First-principles data

We ran r²SCAN+U on CuCoO3 (space group R-3) and found that its bulk modulus B0 is 227 GPa.
When monoclinic C16H18Br2N2Zn (space group P21/m, no. 11) is calculated with DFT (r2SCAN), the r2SCAN Eg w/o SOC is 1.95 eV.
When triclinic C10H12I2N2 (space group P-1, no. 2) is calculated with r²SCAN+rVV10, the number of 5p electrons per iodine atom in filled states is 5.7 and the occupied I 5p band center relative to the valence band maximum is -0.66 eV.
We ran DFT (r2SCAN) on TlCuO (space group I-4m2) and found that its mean Tl Bader volume is 28.1 Å³, its mean Cu Bader volume is 16.1 Å³ and its mean O Bader volume is 12.8 Å³.
When Na2TlAg3Br6 (space group C2/m) is calculated with r²SCAN+rVV10, the formation energy is -0.94 eV atom⁻¹.
When orthorhombic Mg2GaTaN4 (space group Pmn21, no. 31) is calculated with DFT (r2SCAN), the pressure derivative of the band gap is 28.6 meV/GPa, the theoretical volume deformation potential of the band gap aV is -4.22 eV, the theoretical volume deformation potential of the minimum direct band gap is -3.83 eV and the hydrostatic bulk modulus is 148 GPa.
When tetragonal CaMgAl3 (space group I-4m2, no. 119) is calculated with DFT (r2SCAN), the nearest-neighbour spacing d(Al–Al) is 2.55 Å, the first-neighbor distance r(Mg–Al) is 2.74 Å and the first-neighbor distance r(Ca–Al) is 3.33 Å.
We ran DFT (r2SCAN) on monoclinic YSc5Se6 (space group C2/m, no. 12) and found that its position of the reflectivity dip is 430 nm and its reflectance at the dip minimum is 6 %.